Be₄CsP₃ [P4/mmm]
functional: mBEEF
electron band mass: 0.28 m0

Pb₄Se₃Te, nanosheet
functional: DFT-PBEsol
mean nearest-neighbour distance: 2.838 angstrom
height difference Δz between the highest and lowest atoms: 3.127 angstrom
cell parameter a: 4.381 angstrom
unit-cell parameter b: 8.753 angstrom
mean first-shell distance at the Pb site: 3.016 angstrom